First-principles data

Mo2Se3Te (space group Imm2, orthorhombic) / rev-vdW-DF2 / average volume per atom 22 Å3/atom
TaHfS3Te (space group P3m1, trigonal), external pressure of 0.5 GPa / r2SCAN+rVV10 / mean density of states in a window of roughly ±0.2 eV centred on EF 0.499 states/eV per atom
cadmium zinc platinum fluoride CdZnPt2F12 (space group P-1, triclinic), -4.5% (001) biaxial strain / DFT-PBE / a-axis lattice constant 4.968 Å / cell length b 5.342 Å / lattice constant c 9.605 Å / density ρ 6.072 g/cc / average nearest-neighbor distance 1.985 Å / smallest first-neighbour distance of cadmium 2.250 Å
tungsten zirconium titanium silicide WZrTi2Si8 (space group Amm2, orthorhombic) / PET-MAD-S 1.6 (machine-learned potential) (remark: without LO-TO splitting) / highest-frequency Γ mode without LO–TO splitting 459 1/cm